Simulation summary

crystal, symmetry, system, functional, remark, result
monoclinic SrCa5O6, C2/m, "point defect F_O, Wyckoff 8j, x = 0.24, y = 0.33, z = 0.75", r2SCAN with HSE06 band edges, -, (+/0) level relative to the valence band maximum 5.16 eV; (+/0) level's depth below the conduction band minimum 0.03 eV
alpha-quartz silicon(IV) oxide, P3221, S_O-V_O complex, HSE06, -, metastable (+/0) level relative to the valence band maximum 1.71 eV; metastable (+/0) level's depth below the conduction band minimum 6.07 eV
diamond cubic Si, Fd-3m, Ge on Si's site next to interstitial Cr, HSE06, -, spin magnetic moment in the +1 charge state 5 Bohr magnetons
MgNi2Sn, Fm-3m, dilute Al solute, r²SCAN, it replaces Sn; with a chemical potential of -0.49 eV for the replaced atom, ΔH_sol (elemental solute reference) -1.09 eV
triclinic Cu2ZnSnSe3S, P1, "point defect Mg_Cu, Wyckoff site 1a, x = 0, y = 0, z = 0", r2SCAN with HSE06 band edges, -, (+/0) level relative to the valence band maximum 0.90 eV; (+/0) level's depth below the conduction band minimum 0.01 eV
Cu2Zn0.375Mg0.625SiS4, Pmn21, substitutionally disordered alloy, HSE06, -, "E_c(k ≈ (0, 0, 0.4)) − E_VBM 3.12 eV; E_c(k ≈ (0, 0, 0.22)) − E_VBM 3.30 eV"
monoclinic Na2Ga2GeO6, C2/m, "point defect N_O, Wyck. 4i, x/a = 0.25, y/b = 0, z/c = 0.31", r2SCAN with HSE06 band edges, -, (+/0) level relative to the valence band maximum 1.05 eV; (+/0) level's depth below the conduction band minimum 4.10 eV; (0/-) level relative to the valence band maximum 2.29 eV; (0/-) level's depth below the conduction band minimum 2.87 eV
zinc-blende GaAs, F-43m, O on As's site next to Te on As's site, r²SCAN, the host may rearrange around O_As–Te_As(0), metastable (+/0) level relative to the valence band maximum -0.06 eV
triclinic AgZn3InS5, P1, "point defect V_In, Wyckoff 1a (0.5, 0.74, 0.2), at the chemical potential limit that most favors the defect", r2SCAN with HSE06 band edges, further charges may be stable, energy of formation for net charge -3 with the electron chemical potential at the VBM 6.59 eV
wurtz-stannite Cu2HgSiSe4, -, "point defect V_Cu, growth conditions most conducive to defect formation", r2SCAN with HSE06 band edges, -, defect formation enthalpy with the Fermi energy at midgap 0.13 eV
tetragonal Mg2Rh, I4/mmm, "(101) face, terminated by a half layer of Rh over Mg", r²SCAN, -, work function Φ 3.6 eV
half-Heusler HfIrSb, F-43m, "(110) face, terminated by HfIrSb over HfIrSb", r²SCAN, -, specific surface energy 1.8 J/m^2
trigonal ThPo2, P-3m1, -, r2SCAN+rVV10, -, E_exf 16.7 meV Å⁻²; energy cost per atom of exfoliating a layer 100 meV atom⁻¹; monolayer E_vac − E_VBM 5.72 eV
CsDyS4, P4/nbm, Br on S's site, r2SCAN+rVV10 with HSE06 band edges, -, number of unpaired electrons (q = +1) 0.00; number of unpaired electrons (q = 0) 1; number of unpaired electrons (q = -1) 0.00
tetragonal HoAu2, I4/mmm, "(001) face, terminated by Au over Ho", r²SCAN, -, work function Φ 4.7 eV
triclinic SnVO(PO4), P-1, "(010) face, terminated by a half layer of O over V", r2SCAN+U, -, computed band gap at the surface 0.96 eV